Crystal, Case, Method, Remark, Result
"amorphous multicomponent oxide with In, Ga and Zn cations in a mole ratio of 1:1:2", "O atom (bonded to 2 In and 1 Ga; 3.55 Å from the defect) at an O vacancy (charge +2; the missing O was bonded to 1 In, 1 Ga and 2 Zn; nearest metals Zn at 2.4 Å, In at 2.4 Å, Zn at 2.6 Å, Ga at 2.8 Å and Ga at 3.6 Å)", r2SCAN meta-GGA, "not checked against measurements; a learned potential made the glass; includes a lasting rearrangement of the glass; without the cell's charged background, about 0.2 eV higher per unit of positive charge; with the core hole its sign may differ", initial-state oxygen 1s core-electron binding energy minus its mean value in the film without defects 0.11 eV; defect-induced initial-state shift in the O 1s binding energy of the same atom 0.00 eV
a parallel bilayer of H-MoTe2 sliding from AbA BcB to AbA CaC stacking, "sites lettered from the bottom, anions in capitals", DFT-LDA, the same calculation in r2SCAN+rVV10 missed its lab check, shear domain wall width (Frenkel-Kontorova model) 3.06 nm
"SrTiO3 (perovskite, 8 f.u. cell, 2 Ca in place of Sr)", "single quasirandom atomic arrangement, relaxed to σij = 0", r2SCAN+rVV10, not checked against measurements; the perovskite cell's tilts and polarity may come from its cation order, E_form from 0.75 perovskite-type SrTiO3 and 0.25 perovskite-type CaTiO3 54.9 meV per formula unit
Zn-doped anatase TiO2 with 1 Zn substituting for Ti and 1 oxygen vacancy per 16 formula units, "lowest arrangement found, stress-free, space group Pm, the ideal anatase cell's axes a ≤ b, single domain at 0 K and fixed strain", DFT (PBEsol), "the same calculation in r2SCAN+rVV10 missed its lab check; the cell is polar, so this may be a frozen ferroelectric's response", mean static dielectric constant ε0 49.0; static k-value in the a direction 55.7; static dielectric tensor component εbb 65.6; static permittivity εc 25.8
SiCl4/diamond(100)-(2×1) with one H on every dimer atom, "molecular adsorption, coverage 0.99 nm⁻²", rev-vdW-DF2//r2SCAN+rVV10, not checked against measurements, E_ads (negative for stable adsorption) -0.30 eV
H3PO4-promoted Si–N hydrolysis of the silicon nitride model cluster Si(NH2)2(OH)-NH2 in water, "extra explicit waters: 3, etchant: 1 M, mechanism: associative", ωB97M-V/C-PCM//B3LYP-D4, this method missed its lab check; ωB97M-V's Si-N barriers are far below those from measured etch rates, "ΔG‡ at 25 °C (maximum rise in G from the reactants or any prior minimum) 19.9 kJ/mol; log10 k (Eyring, per bond, k in s⁻¹, 25 °C, 1 M etchant) 9.3"
substitutional defect O_S in an unsupported 1T-PtS2 sheet one monolayer thick, -, rev-vdW-DF2, such values missed their lab check, "(-/0) acceptor level above the valence band 2.08 eV; (-/0) acceptor level below the conduction band -0.32 eV; Fermi-level position of the 0/-1 charge-state transition, with the vacuum level as zero -4.48 eV"
gaseous pyrrolidine, "C atom (bonded to 2 H and 2 C; one of 2 alike), free gas-phase molecule", HSE06 ΔSCF on r2SCAN+rVV10 geometries, -, C 1s photoelectron peak position on a vacuum-referenced binding-energy scale calibrated with one experimental line 290.49 eV; carbon 1s core-electron binding energy shift (ΔCEBE) from C bonded to 4 H in gaseous CH4 -0.35 eV